{"formula": "(001) TmRuGe surface", "sg": "Pnma, orthorhombic", "case": "top layer Tm, then Ge", "xc": "r2SCAN", "direction-averaged surface stress (tensile positive) [N/m]": 2.2}